First-principles data

Crystal, Symmetry, Theory, Shear modulus (VRH average) [GPa], Isotropic Young's modulus in the Voigt–Reuss–Hill (VRH) scheme [GPa], Elastic stiffness c11 [GPa], Elastic stiffness c12 [GPa], Elastic stiffness c13 [GPa], Elastic stiffness c33 [GPa]
CdAlSbSe, "R3m, #160", MACE-MPA-0+D3(BJ) (machine-learned potential), 16.84, 45.39, 73.64, 37.26, 33.53, 93.62
HgZn3Se3Te, "P3m1, #156", PET-MAD-S 1.6 (machine-learned potential), 22.27, 58.53, 81.20, 38.38, 32.29, 105.1